Calculated properties

With ωB97M-V/SMD//B3LYP-D4 with no outer waters, we obtain for [Pt(C2H3N3)(OH)4(H2O)] in aqueous solution (octahedral, singlet, ligand bound by 1 ring N, protonated at ring N; ligand, in any protonation state: 1,2,4-triazole) a Wiberg bond order between platinum and the coordinated ring nitrogen of 0.38, a lowest Wiberg index between platinum and a hydroxo ligand of 0.46, a WBI_max(Pt–OH) of 0.60 and a Wiberg index of the platinum–water bond of 0.27.